Simulation summary

With HSE06 on r2SCAN geometries, we obtain for SiGe (F-43m) with In on 6.25% of the Si sites (1.5×10²¹ cm⁻³) (ordered alloy, periodic array of neutral dopants, at the undoped r2SCAN lattice, no spin-orbit coupling) (remark: this method missed its lab check; the mass is rough, as the band is strongly mixed) an optical effective mass of holes m*$_{opt}$ of 0.353 m_0 and an ω$_p$ (unscreened) of 2.39 eV.
Calculations on Ga-doped layered hexagonal Al$_{0.67}$Sc$_{0.33}$N (50% of cation sites, layers held flat) (zero pressure, one Ga$_{24}$Sc$_{16}$Al$_8$N$_{48}$ SQS) with DFT-PBEsol (remark: not checked against measurements) yield an energy above the wurtzite phase of 158.3 meV per formula unit.
With ωB97M-V/SMD//B3LYP-D4, we obtain for the aqueous cleavage of the Si-Si bond of SiH(OH)2-SiH3 (a cluster model of silicon) by OH⁻ (3 further explicit waters, etchant at 1 mol/L, associative path) (remark: this method missed its lab check) a ΔG of the product complex vs. separated reactants (25 °C) of -127.7 kJ mol⁻¹.
With HSE06 on r2SCAN geometries, we obtain for an O atom (bonded to 1 In, 1 Ga and 1 Zn; 1.95 Å from the defect) at an O vacancy holding two H (charge +2; as one H on metal and a hydroxyl; the missing O was bonded to 3 In and 1 Zn; nearest metals In at 1.8 Å, Zn at 2.0 Å, In at 2.4 Å, In at 2.6 Å and Ga at 3.5 Å) in InGaZnO$_4$ in the amorphous phase (remark: such values missed their lab check; a learned potential made the glass; includes a lasting rearrangement of the glass) an oxygen-17 quadrupolar coupling C_Q of 3.17 MHz.
Calculations on a P interstitial defect in GeAsSe [Pnna] with r2SCAN+rVV10 with HSE06 band edges (remark: a lower state may be missing; a charge may not be stable) yield a (+/0) thermodynamic transition level above the valence band edge of 0.69 eV and a (+/0) thermodynamic transition level below the conduction band edge of 1.58 eV.
Calculations on AlCl3 adsorbed on TiN(111), with a full layer of F in the places of the next N (coverage 1.08 per nm², intact) with r2SCAN+rVV10 (remark: not checked against measurements; an idealized termination; at best metastable, as a reacted form is lower in r2SCAN+rVV10) yield an adsorption energy referenced to half a gas-phase Al$_2$Cl$_6$ molecule of -0.07 eV.
With scalar-relativistic ωB97M-V, we obtain for a neutral Ti atom interacting with a neutral Kr atom in vacuum (lowest-energy state found, zero impact parameter, as a function of c.m. collision energy) (remark: not checked against measurements) a r$_{min}$ at 1 eV of 2.367 Å, a r$_{min}$ at 3 eV of 2.020 Å, a r$_{min}$ at 10 eV of 1.688 Å, a r$_{min}$ at 30 eV of 1.388 Å, a r$_{min}$ at 100 eV of 1.069 Å and a r$_{min}$ at 300 eV of 0.808 Å.
With optB88-vdW//rev-vdW-DF2, we obtain for a (103) slab of MoSi$_2$ (moly disilicide) [I4/mmm] (axes: 3.2 × 3.2 × 7.9 Å) (remark: not checked against measurements) a surface energy σ of 2.3 J/m^2.
Calculations on the reaction Rh(acac)(CO)2(g) + 3/2 N2H4(g) → Rh(s) + 3 HCN(g) + 4 CO(g) + 5 H2(g) (acac: acetylacetonate) with RPBE//rev-vdW-DF2 (remark: this method missed its lab check, putting depositions too far uphill) yield a reaction energy without zero-point or thermal corrections of 7.05 eV, a Gibbs reaction energy at 200 °C, all gases at 1 bar each of -0.83 eV, a Gibbs reaction energy at 300 °C, all gases at 1 bar each of -2.15 eV and a Gibbs reaction energy at 400 °C, all gases at 1 bar each of -3.48 eV.
Calculations on a Zn atom (bonded to 3 O at 1.89 to 2.07 Å and 1 F at 2.09 Å; bonded to the added F; 1.8 Å into the amorphous InGaZnO4 from the interface) at an O vacancy with added F (charge +1; 2.3 Å into the amorphous InGaZnO4 from the interface) in a stack of bilayer of a-Al$_2$O$_3$ on top of a-InGaZnO$_4$ with HSE06 ΔSCF (remark: atoms' shifts narrowly missed their lab check; one small model of the interface) yield a ΔE$_B$(Zn 2p) relative to the same atom in the defect-free system of 0.66 eV.
Calculations on an O atom (bonded to 3 Ga; 3.86 Å from the defect) at an O vacancy holding one H (charge +1; as H on metal; the missing O was bonded to 3 Ga; nearest metals Ga at 1.8 Å, Ga at 2.0 Å, Ga at 2.3 Å, Ga at 3.1 Å and Ga at 3.2 Å) in Ga$_2$O$_3$ in the amorphous phase with DFT-r2SCAN (remark: not checked against measurements; a learned potential made the glass; without the cell's charged background, about 0.2 eV higher per unit of positive charge; with the core hole its sign may differ) yield an O 1s binding energy shift without final-state effects, relative to the O average in the defect-free film of 0.25 eV and a defect-induced initial-state shift in the O 1s binding energy of the same atom of 0.43 eV.
Calculations on hydrolysis of the Si–N bond in the silicon nitride cluster model Si(NHSiH$_3$)$_2$(OH)-NHSiH$_3$ by water in aqueous solution (in neat water with 3 additional explicit waters, direct route without adduct formation) with PBE0-D3(BJ)/SMD//B3LYP-D4 (remark: this method missed its lab check; the change with temperature is unreliable; ωB97M-V's Si-N barriers are far below those from measured etch rates) yield a log10 of the reaction rate per bond in 1/s from the Eyring equation for pure water at 80 °C of -3.4 and a log10 of the reaction rate per bond in 1/s from the Eyring equation for pure water at 160 °C of -2.0.
With r2SCAN+rVV10, we obtain for lone palladium adatom on suspended monolayer 1H-MoTe$_2$ with one oxygen dopant replacing an Te atom of the upper face (activated state for permeation through the membrane) a shortest Pd-Te distance of 2.52 Å and a sheet deformation energy of 3.57 eV.
With DFT-r2SCAN, we obtain for interstitial Cl in Al5W [P6322] (remark: not checked against measurements; may not be converged with the cell's size) a formation energy relative to the most stable Cl site in the extreme Al-rich limit, where a native defect has zero formation energy of 2.01 eV, a formation energy relative to the most stable Cl site in the extreme W-rich limit, where a native defect has zero formation energy of 1.36 eV and a ΔE$_f$ relative to the most stable Cl site (midpoint chemical potentials) of 1.09 eV.
With r2SCAN+rVV10, we obtain for the reaction O-H* + Si(nPr)(OMe)3 → O-Si(nPr)(OMe)2* + MeOH (Si(nPr)(OMe)3 = trimethoxy(propyl)silane) on amorphous HfO$_2$ surface bearing 6.7 OH groups per nm² (supercell area of 1.19 nm²) (remark: one patch of a glass that a learned potential made; other bonds change too) a r(Si–O) for the bond formed, product structure of 1.61 Å.
Calculations on O substituting for one Ru atom at a depth of 4.6 Å in Ru(10$\bar{1}$0) (oxygen relaxes away from the ideal site) with rev-vdW-DF2 yield a height of the oxygen atom over the uppermost atoms of the pristine surface of -4.58 Å, an off-centre displacement of the oxygen atom of 0.98 Å, an O–Ru NN distance of 1.98 Å, a q$_{Bader}$(O) of -0.83 e and a largest shift in a host atom's position of 0.05 Å.